Simulation summary

According to B2GP-PLYP-D3(BJ)//ωB97X-D3(BJ), the gas-phase dissociative electron attachment e⁻ + SiHMe(OEt) → SiHMe⁻ + OEt (remark: not checked against measurements; a structure keeps a stray imaginary mode) has an Eth (thermochemical, 0 K) of 3.17 eV.
According to CCSD(T)//ωB97X-D3(BJ), the gas-phase dissociative electron attachment e⁻ + SH(OMe) → S(OMe)⁻ + H (remark: not checked against measurements) has an Eth (thermochemical, 0 K) of 1.58 eV.
At the ωB97M-V//ωB97X-D3(BJ) level, the RhF(OH) + F⁻ channel of DEA to gaseous RhF₂(OH) (remark: not checked against measurements) shows an Eth (thermochemical, 0 K) of -0.50 eV.
At the r2SCAN-D4//ωB97X-D3(BJ) level, the gas-phase dissociative electron attachment e⁻ + MgH(tBu) → Mg(tBu) + H⁻ (remark: not checked against measurements) shows an Eth (thermochemical, 0 K) of 2.03 eV.
At the ωB97M-V//ωB97X-D3(BJ) level, the InH(OH) + H⁻ channel of DEA to gaseous InH₂(OH) (remark: not checked against measurements) shows an Eth (thermochemical, 0 K) of 2.21 eV.
At the ωB97M-V//ωB97X-D3(BJ) level, the gas-phase dissociative electron attachment e⁻ + BCl3 → BCl2⁻ + Cl (remark: not checked against measurements) shows an Eth (thermochemical, 0 K) of 3.74 eV.
According to r2SCAN-D4//ωB97X-D3(BJ), the gas-phase dissociative electron attachment e⁻ + AlMe3(AsH3) → AlMe2(AsH3)⁻ + CH3 (remark: not checked against measurements) has an Eth (thermochemical, 0 K) of 2.56 eV.
At the r2SCAN-D4//ωB97X-D3(BJ) level, the gas-phase dissociative electron attachment e⁻ + SnCl4(thf) → SnCl4⁻ + THF (thf: tetrahydrofuran) (remark: not checked against measurements) shows an Eth (thermochemical, 0 K) of -2.03 eV.
At the B2GP-PLYP-D3(BJ)//ωB97X-D3(BJ) level, the gas-phase dissociative electron attachment e⁻ + GaCl2(OPh) → GaCl(OPh)⁻ + Cl (remark: not checked against measurements) shows an Eth (thermochemical, 0 K) of 1.11 eV.
According to CCSD(T)//ωB97X-D3(BJ), the gas-phase dissociative electron attachment e⁻ + Cu(OMe)2 → Cu(OMe) + OCH3⁻ (remark: not checked against measurements) has an Eth (thermochemical, 0 K) of 1.02 eV.
According to r2SCAN-D4//ωB97X-D3(BJ), the gas-phase dissociative electron attachment e⁻ + WO2F → WO2⁻ + F (remark: not checked against measurements) has an Eth (thermochemical, 0 K) of 4.26 eV.
According to ωB97M-V//ωB97X-D3(BJ), dissociative attachment of a free electron to an isolated XeF molecule producing Xe and F⁻ (remark: not checked against measurements) has an Eth (thermochemical, 0 K) of -3.05 eV.
According to B2GP-PLYP-D3(BJ)//ωB97X-D3(BJ), the gas-phase dissociative electron attachment e⁻ + PhCF3 → Ph + CF3⁻ (parent molecule: trifluoromethylbenzene) (remark: not checked against measurements) has an Eth (thermochemical, 0 K) of 3.02 eV.
According to B2GP-PLYP-D3(BJ)//ωB97X-D3(BJ), the gas-phase ion-pair formation e⁻ + PO(OMe) → PO⁻ + OCH3⁺ (rearranged) + e⁻ (remark: not checked against measurements) has an Eth (thermochemical, 0 K) of 10.38 eV.
At the r2SCAN-D4//ωB97X-D3(BJ) level, the gas-phase DI channel e⁻ + GaOBr → 2e⁻ + GaBr⁺ + O (remark: not checked against measurements) shows an Eth (thermochemical, 0 K) of 12.85 eV.
At the PBE0-D3(BJ)//ωB97X-D3(BJ) level, the gas-phase ion-pair formation e⁻ + AlMe2(NH2) → AlMe2⁺ + NH2⁻ + e⁻ (remark: not checked against measurements) shows an Eth (thermochemical, 0 K) of 10.13 eV.
At the r2SCAN-D4//ωB97X-D3(BJ) level, the gas-phase dissociative electron attachment e⁻ + SnCl2(OMe2) → SnCl2⁻ + Me2O (remark: not checked against measurements) shows an Eth (thermochemical, 0 K) of -0.91 eV.
At the ωB97M-V//ωB97X-D3(BJ) level, the gas-phase dissociative ionization e⁻ + RuO3F2 → RuO2F2⁺ + O + 2 e⁻ (remark: not checked against measurements; spin-contaminated) shows an Eth (thermochemical, 0 K) of 12.58 eV.
At the PBE0-D3(BJ)//ωB97X-D3(BJ) level, the gas-phase dissociative electron attachment e⁻ + ZnCl2(NCMe) → ZnCl(NCMe)⁻ (as loosely held pieces) + Cl (NCMe: acetonitrile) (remark: not checked against measurements) shows an Eth (thermochemical, 0 K) of 2.37 eV.
According to ωB97M-V//ωB97X-D3(BJ), the gas-phase ion-pair formation e⁻ + MgCl(OiPr) → MgCl⁻ + OiPr⁺ (rearranged) + e⁻ (remark: not checked against measurements) has an Eth (thermochemical, 0 K) of 8.06 eV.
According to B2GP-PLYP-D3(BJ)//ωB97X-D3(BJ), the gas-phase dissociative ionization e⁻ + SiMe3(OtBu) → SiMe2(OtBu)⁺ + CH3 + 2 e⁻ (remark: not checked against measurements) has an Eth (thermochemical, 0 K) of 9.53 eV.
According to r2SCAN-D4//ωB97X-D3(BJ), the ionizing electron–Bi(NH₂)₂ collision producing Bi(NH₂) + NH₂⁺ + 2e in the gas phase (remark: not checked against measurements) has an Eth (thermochemical, 0 K) of 12.94 eV.
At the CCSD(T)//ωB97X-D3(BJ) level, the electron-induced dipolar dissociation of gaseous Al(CF₃)Cl₂ into AlCl₂⁺ and CF₃⁻ (remark: not checked against measurements) shows an Eth (thermochemical, 0 K) of 9.36 eV.
At the ωB97M-V//ωB97X-D3(BJ) level, the gas-phase dissociative electron attachment e⁻ + BH2(OEt) → BH2 + OEt⁻ (remark: not checked against measurements) shows an Eth (thermochemical, 0 K) of 4.45 eV.
According to PBE0-D3(BJ)//ωB97X-D3(BJ), the gas-phase ion-pair formation e⁻ + MoO2Cl2(SMe2) → MoO2Cl2⁻ + Me2S⁺ + e⁻ (remark: not checked against measurements) has an Eth (thermochemical, 0 K) of 6.46 eV.
According to CCSD(T)//ωB97X-D3(BJ), the reaction CuF(NH₂)(g) + e⁻ → Cu(NH₂)⁺(g) + F⁻(g) + e⁻ (remark: not checked against measurements) has an Eth (thermochemical, 0 K) of 8.77 eV.
At the PBE0-D3(BJ)//ωB97X-D3(BJ) level, the dissociative attachment of a free electron to OAc (gas phase, products CH₃CO⁻ and O) (parent molecule: the neutral radical of the acetato ligand) (remark: not checked against measurements) shows an Eth (thermochemical, 0 K) of 4.24 eV.
According to CCSD(T)//ωB97X-D3(BJ), the gas-phase dissociative ionization e⁻ + tBuF → CH3CF(CH2)CH3⁺ (rearranged) + H + 2 e⁻ (parent molecule: tert-butyl fluoride) has an Eth (thermochemical, 0 K) of 11.41 eV.
According to PBE0-D3(BJ)//ωB97X-D3(BJ), the reaction CH₃CF₂CH₃(g) + e⁻ → CH₃CF₂⁺(g) + CH₃(g) + 2e⁻ (parent molecule: 2,2-difluoropropane) has an Eth (thermochemical, 0 K) of 11.66 eV.
According to ωB97M-V//ωB97X-D3(BJ), the gas-phase DI channel e⁻ + YCl₂Br → 2e⁻ + YClBr⁺ + Cl (remark: not checked against measurements) has an Eth (thermochemical, 0 K) of 11.90 eV.
At the B2GP-PLYP-D3(BJ)//ωB97X-D3(BJ) level, the gas-phase dissociative ionization e⁻ + ZnMeBr → ZnBr + CH3⁺ + 2 e⁻ (remark: not checked against measurements) shows an Eth (thermochemical, 0 K) of 12.84 eV.
According to r2SCAN-D4//ωB97X-D3(BJ), the WF₂(NH₂) + F⁻ channel of DEA to gaseous WF₃(NH₂) (remark: not checked against measurements; a ground state's spin is unsure) has an Eth (thermochemical, 0 K) of 2.02 eV.